DFT results

* Mo(PhEt)2 adsorbed on Mo(110) precovered with 9.1 CO per nm², 1.75 nm² cell, PhEt: ethylbenzene: RPBE//rev-vdW-DF2 (remark: the same calculation in rev-vdW-DF2 missed its lab check on clean surfaces; includes a transfer of charge that depends on the cell, and is probably overstated) adsorption energy E_ads (negative = bound) -0.91 eV
* Ru(acac)2(CO)2 adsorbed on Ru(0001) precovered with 23.9 B per nm², 1.59 nm² cell, acac: acetylacetonate: r2SCAN+rVV10//rev-vdW-DF2 (remark: the same calculation in rev-vdW-DF2 missed its lab check on clean surfaces; the surface itself rearranges; the search may have missed a lower arrangement of the layer) adsorption energy E_ads (negative = bound) -2.09 eV, adsorption energy difference from the bare surface (positive if weaker) 1.61 eV
* atomic I on Si-terminated NbSi2(10-12) with 9.8 Si per nm² preadsorbed, simulation cell of 1.53 nm² in the surface plane: rev-vdW-DF2 (remark: this method missed its lab check on clean surfaces) adsorption energy E_ads (negative = bound) -2.61 eV, adsorption energy difference from the bare surface (positive if weaker) 0.20 eV
* Ta(NtBu)(NEt2)3 adsorbed on bare AlN(10-10), molecularly adsorbed at 0.59 per nm²: r2SCAN+rVV10 (remark: not checked against measurements; partly dissociated, with a bond stretched by over 18%) adsorption energy (negative if bound) -4.60 eV